- tetragonal CdZnSe₂ [P4̄m2]: r²SCAN B_0 58 GPa